compound	symmetry	system	theory	E$_{surf}$ [J m⁻²]
ZrCoGe	Pnma	(001) surface, 10.7 Å film	r²SCAN	2.5
tetragonal Sc-Co-Ni compound Sc$_4$CoNi$_3$(110)	P4/mmm	8.8 Å slab	PET-OMat-S (machine-learned potential)	1.3